HSE06 hybrid DFT gives a N–vacancy defect pair (N_O–Vac_Al) in theta-Al2O3 (charge -1, spin 1/2, on the Al site with 4 O at a mean 1.77 Å and the O site with 3 Al at a mean 1.79 Å, about C1 symmetry, nucleus: Al with 5 O at 1.79 to 2.06 Å, part of the defect, 4.82 Å from the atom with the most spin) (remark: this charge is never the stable one) an e²qQ/h of ²⁷Al of -13.5 MHz, a nuclear quadrupole coupling asymmetry η of 0.66 and a local spin population from Voronoi analysis of 0.000 electrons.

HSE06-D3(BJ)//r2SCAN+rVV10 gives the reaction CH3* + H* → CH4(g) (recombinative desorption) at two bonded surface atoms (C-CH3 and C-H) on otherwise H-passivated C(110) diamond surface (periodic surface cell, 1.07 nm²) (remark: r2SCAN+rVV10 missed its lab check on barriers; a higher saddle may lie on the way; the saddle covers only part of the step) an activation barrier relative to the start of the reaction pathway of 3.20 eV and an Eb,rev referenced to the adsorbed products of 1.15 eV.